DFT results

[AM05] AlB2-type hafnium diboride: c-axis resistivity scaling figure of merit (ρ0λ) = 23.43 10⁻¹⁶ Ω m²
[PBEsol] TaNbMo2C2 (P3m1): c-axis resistivity scaling figure of merit (ρ0λ) = 10.44 10⁻¹⁶ Ω m²
[PBE] ThCr2Si2-type LaCo₂Si₂: c-axis resistivity scaling figure of merit (ρ0λ) = 9.140 10⁻¹⁶ Ω m²
[PBE] rhombohedral HfZrC₂ (R3̄m, no. 166): c-axis resistivity scaling figure of merit (ρ0λ) = 29.07 10⁻¹⁶ Ω m²
[PBEsol] Cu2KSe2 (I4/mmm): c-axis resistivity scaling figure of merit (ρ0λ) = 96.44 10⁻¹⁶ Ω m²
[PBEsol] Au2PdSn (P-6m2): c-axis resistivity scaling figure of merit (ρ0λ) = 10.45 10⁻¹⁶ Ω m²
[PBE] CoCuGa3 (P3m1): c-axis resistivity scaling figure of merit (ρ0λ) = 25.87 10⁻¹⁶ Ω m²
[rev-vdW-DF2] hcp Ag (P63/mmc): c-axis resistivity scaling figure of merit (ρ0λ) = 8.822 10⁻¹⁶ Ω m²
[PBEsol] tetragonal V₂ZrSi₂ (I4/mmm, no. 139): c-axis resistivity scaling figure of merit (ρ0λ) = 13.86 10⁻¹⁶ Ω m²
[PBEsol] VTi2C2N (P-3m1): c-axis resistivity scaling figure of merit (ρ0λ) = 18.93 10⁻¹⁶ Ω m²
[PBEsol] trigonal TaTiC (P3m1, no. 156): c-axis resistivity scaling figure of merit (ρ0λ) = 7.945 10⁻¹⁶ Ω m²
[PBE] hcp lead: c-axis resistivity scaling figure of merit (ρ0λ) = 8.213 10⁻¹⁶ Ω m²